Computed values

Task: estimate the PBE result for orthorhombic KO (Immm, no. 71).
Answer: net magnetic moment 0.00 μB per atom

Task: estimate the PBE result for orthorhombic YOsB2 (Pnma, no. 62).
Answer: net magnetic moment 0.00 μB per atom

Task: estimate the PBE result for hexagonal ZrRuGa (P-62m, no. 189).
Answer: net magnetic moment 0.00 μB per atom

Task: estimate the r2SCAN result for tetragonal ThCoAl2P (I4mm, no. 107).
Answer: net magnetic moment 0.00 μB per atom

Task: estimate the HSE06+D3 result for orthorhombic NaCrBr3 (Pnma, no. 62).
Answer: net magnetic moment 0.80 μB per atom

Q: What does r2SCAN give for Cs3Mo3Se4 (P63/m)?
A: The net magnetic moment is 0.00 μB per atom.

Task: estimate the r2SCAN result for hexagonal RbHfTe3 (P63/mmc, no. 194).
Answer: net magnetic moment 0.00 μB per atom

Q: What does r2SCAN+U give for monoclinic MgFe3O2(PO4)2 (C2, no. 5)?
A: The net magnetic moment is 0.00 μB per atom.

Task: estimate the r2SCAN result for orthorhombic K3Pt4Au2 (Imma, no. 74).
Answer: net magnetic moment 0.00 μB per atom

Task: estimate the r2SCAN result for trigonal CaAu8 (P-31m, no. 162).
Answer: net magnetic moment 0.00 μB per atom

Task: estimate the r2SCAN+U result for tetragonal Fe2(AsO4)Cl (I41/a, no. 88).
Answer: net magnetic moment 0.00 μB per atom

Q: What does r2SCAN give for rhombohedral TlRuF6 (R-3, no. 148)?
A: The net magnetic moment is 0.00 μB per atom.

Task: estimate the r2SCAN result for cubic Laves phase HfW2.
Answer: net magnetic moment 0.00 μB per atom

Task: estimate the PBE result for rhombohedral Ir9Cu (R-3m, no. 166).
Answer: net magnetic moment 0.00 μB per atom

Q: What does PBE give for cubic CaMgNi4 (F-43m, no. 216)?
A: The net magnetic moment is 0.00 μB per atom.

Q: What does r2SCAN+U give for triclinic Na2FeTeO6 (P1, no. 1) (remark: the magnetic order is undecided)?
A: The net magnetic moment is 0.40 μB per atom.